DFT results

PBEsol predicts that zinc-blende boron phosphide(110) (6.4 Å slab) has a VBM depth below vacuum of 5.8 eV.

HSE06@PBE gives Ga3PAs2(010) (Imm2) (17.8 Å slab) a VBM depth below vacuum of 5.3 eV.